glassy SiO₂-doped In₂O₃ (13.1 mol% SiO₂) was studied in r2SCAN+rVV10 (remark: a learned potential made the glass), where its harmonic heat capacity (500 K) equals 0.429 J/(g K) and its harmonic heat capacity (600 K) equals 0.442 J/(g K). glassy Si₀.₀₈B₀.₀₉C₀.₇₈N₀.₀₅ (ρ = 3.133 g/cm³) was studied in r2SCAN+rVV10 (remark: a learned potential made the glass; the glass is under strong stress), where its harmonic heat capacity (100 K) equals 0.0832 J/(g K), its harmonic heat capacity (150 K) equals 0.210 J/(g K), its harmonic heat capacity (200 K) equals 0.368 J/(g K), its harmonic heat capacity (250 K) equals 0.534 J/(g K), its harmonic heat capacity (300 K) equals 0.697 J/(g K) and its harmonic heat capacity (400 K) equals 0.977 J/(g K). amorphous Ta59Y35Ti6 oxide was studied in r2SCAN+rVV10 (remark: a learned potential made the glass), where its harmonic heat capacity (500 K) equals 0.396 J/(g K) and its harmonic heat capacity (600 K) equals 0.409 J/(g K). amorphous hafnium aluminum oxynitride (Hf0.95Al0.05O1.587N0.258) was studied in r2SCAN+rVV10 (remark: a learned potential made the glass), where its harmonic heat capacity (100 K) equals 0.113 J/(g K), its harmonic heat capacity (150 K) equals 0.167 J/(g K), its harmonic heat capacity (200 K) equals 0.210 J/(g K), its harmonic heat capacity (250 K) equals 0.243 J/(g K), its harmonic heat capacity (300 K) equals 0.267 J/(g K) and its harmonic heat capacity (400 K) equals 0.298 J/(g K).